Simulation summary

We ran HSEsol on Ta5Ru3 (P4/mmm) (remark: doubtful: the average over energy may be far from the value at the Fermi level itself, and can even change the other way) and found that its average DOS within approximately ±0.2 eV of the Fermi level is 0.785 states/eV per atom.